Calculated properties

CsMoCl4 (space group Cmcm) | r²SCAN+rVV10 | formation energy -1.6 eV atom⁻¹
LaF3 (lanthanum(III) fluoride) (space group Pm-3m) | DFT (PBE) | formation energy -4.1 eV atom⁻¹ [measured: LaF3 (P-3c1): formation enthalpy = -1700 kJ/mol]
VO (vanadium(II) oxide) (space group Cmc21) | r²SCAN+U+rVV10 | formation energy -2.1 eV atom⁻¹ [measured: VO (NaCl type, Fm-3m): formation enthalpy = -431 kJ/mol, or -2.23 eV/atom]
Sc2Ni3Al4Si6 (space group I4/mmm) | DFT (r2SCAN) | formation energy -0.5 eV atom⁻¹
Sr2Co2O5 (space group Cc) | DFT (r2SCAN) | formation energy -2.1 eV atom⁻¹
K2PtAt6 (space group P21/c) | r²SCAN+rVV10 | formation energy -0.7 eV atom⁻¹
SmMg3Rh2Hg2 (space group P4/mmm) | DFT (r2SCAN) | formation energy -0.4 eV atom⁻¹
Ti2TcHg (space group P4/mmm) | DFT (r2SCAN) | formation energy -0.4 eV atom⁻¹
Cs2Co3S4 (space group Ibam) | DFT (r2SCAN) | formation energy -0.9 eV atom⁻¹
Ba2CuO3 (space group Immm) | DFT (PBEsol) | formation energy -2.0 eV atom⁻¹
Y3PdAl3Si2 (space group P-62m) | DFT (r2SCAN) | formation energy -0.8 eV atom⁻¹
rock-salt SnTe (space group Fm-3m) | HSEsol | formation energy -0.3 eV atom⁻¹ [measured: formation enthalpy = -61.1 kJ/mol (cubic)]
ordered Mg0.25Zn0.75Te (space group P-43m) | r²SCAN+rVV10 | formation energy -0.6 eV atom⁻¹
PaHfRh2 (space group Fm-3m) | DFT (r2SCAN) | formation energy -0.6 eV atom⁻¹
Na2Co5I12 (space group P2/m) | r²SCAN+U | formation energy -0.5 eV atom⁻¹
NaFePd2O6 (space group C2/m) | r²SCAN+U | formation energy -1.0 eV atom⁻¹